First-principles data

Pt₃Ga₅Ge (C2/c, no. 15) was studied in r2SCAN, where its shear modulus equals 21 GPa and its modulus of elasticity equals 59 GPa.
Within r2SCAN, SrIrGe3 (I4mm) is found to have a shear modulus of 46 GPa and a modulus of elasticity of 119 GPa.
Within r2SCAN, Co₂Ge₃ (C2/c, no. 15) is found to have a shear modulus of 66 GPa and a modulus of elasticity of 169 GPa.
La₂PtCu₃ (Fmmm, no. 69) was studied in r2SCAN, where its shear modulus equals 14 GPa and its modulus of elasticity equals 40 GPa.
Sr2Ga2O5 (Pbca) was studied in r2SCAN, where its shear modulus equals 41 GPa and its modulus of elasticity equals 102 GPa.
Within PBEsol, Y₄Pt₃ (I4̄3d, no. 220) is found to have a shear modulus of 15 GPa and a modulus of elasticity of 42 GPa.
Hf₂GaC (P6₃/mmc, no. 194) was studied in r2SCAN, where its shear modulus equals 110 GPa and its modulus of elasticity equals 265 GPa.
Ag₇Mg(P₂O₇)₄ (C2, no. 5) was studied in r2SCAN, where its shear modulus equals 33 GPa and its modulus of elasticity equals 88 GPa.